Simulation summary

According to ωB97X-D3(BJ), the gas-phase TS for protolytic formation of CrO$_{2}$(NH$_{2}$NH)Cl from CrO$_{2}$Cl$_{2}$ and N$_{2}$H$_{4}$ with release of HCl (reaction path with 2S+1 = 1) has a Cr-Cl distance (breaking bond) of 3.08 Å, a Cr-Cl Mayer bond order (breaking bond) of 0.22, a H-N distance (breaking bond) of 1.06 Å, a H-N Mayer bond order (breaking bond) of 0.77, a Cr-N distance (forming bond) of 1.97 Å and a Cr-N Mayer bond order (forming bond) of 1.18.